Calculated properties

According to r2SCAN, NbLa4N5 [#79] has an average interband ε₂ between 800 and 2500 nm of 9.4.

At the r2SCAN level, SnMnTi [#194] shows a N_3d(E_F) of Ti in states/(eV·Ti atom) of 0.88, a N_3d(E_F) of Mn in states/(eV·Mn atom) of 0.50, a N_5s(E_F) of Sn in states/(eV·Sn atom) of 0.023 and a N_5p(E_F) of Sn in states/(eV·Sn atom) of 0.24.

According to r2SCAN+rVV10, Ca8As5Br [#82] has an electron DOS effective mass of 2.6 m_0, an electron effective density of states (Nc) at room temperature of 1e+20 per cm³, a gap to the next-higher conduction band of 0.04 eV, a valence-band hole effective mass of 0.66 m_0, a density of states effective mass of holes of 1.0 m_0 and an effective DOS N_v (T = 300 K) of 2.7e+19 per cm³.

At the r2SCAN+rVV10 level, Pb3B2O6 [#12] shows a mean Bader effective charge Q_B of Pb of 1.40 e, a mean Bader effective charge Q_B of B of 2.39 e and a mean Bader effective charge Q_B of O of -1.50 e.

At the r2SCAN level, BaAgF6 [P-1] shows a mean Ag spin magnetic moment including the spin polarization it induces of 1 Bohr magnetons.

According to r2SCAN+rVV10 shifted to the HSE06 gap, Rb6OTe2 [#164] has a long-wavelength limit of the optical refractive index n_∞ of 1.95, an ε_inf of 3.79, a real refractive index (589 nm) of 2.06, an optical anisotropy Δn in the long-wavelength limit of 0.022, a birefringence at 589 nm of 0.037 and an absorption threshold for vertical transitions at α = 1 μm⁻¹ of 2.61 eV.

According to r2SCAN, ScNi4In [F-43m] has a R at λ = 450 nm of 47 %, a R at λ = 550 nm of 50 %, a R at λ = 633 nm of 56 % and a R at λ = 650 nm of 58 %.

At the r2SCAN level, La2Pd3AgAl4 [P-4m2] shows an ε″ (interband, 0.5 eV) of 85, an ε″ (interband, 0.75 eV) of 47, an ε″ (interband, 1 eV) of 32, an ε″ (interband, 1.25 eV) of 25, an ε″ (interband, 1.5 eV) of 16 and an ε″ (interband, 2 eV) of 11.

According to HSE06, WTaTe4 [#31] has a calculated VBM–CBM gap of 0.00 eV.

At the r2SCAN+rVV10 level, GdOAt [#129] shows a mean Bader effective charge Q_B of Gd of 2.05 e, a mean Bader effective charge Q_B of O of -1.37 e and a mean Bader effective charge Q_B of At of -0.67 e.

According to r2SCAN, Hf2C [Fd-3m] has a shear elastic modulus of 78.3 GPa, an E of 201 GPa, a ν of 0.28, a density of 12.4 g cm⁻³, an inverse volume compressibility of 153 GPa and an elastic anisotropy (universal index) of 1.6.

According to r2SCAN, MnNi9Zn2 [P4/mmm] has an electronic density of states at the Fermi level N(E_F) of 0.69 per eV per atom.